Within DFT-r2SCAN, cleavage through a sheet of interstitial B in the (111) plane of CoSi2 [Fm-3m] (fluorite-type structure, 2.05 B per nm² or 1 per 4 primitive cells of the plane, neutral cell, cut between atomic planes 1.53 Å apart, with Si outermost on both sides) (remark: not checked against measurements; may depend on the slab's thickness) is found to have a relaxed ΔW_sep per B atom (bulk-to-surface E_seg, negative if embrittling) of -1.45 eV, a relative change in relaxed work of separation with respect to the pure crystal of -14.2 % and a relaxed work of separation W_sep (both surfaces combined) of 2.88 J/m².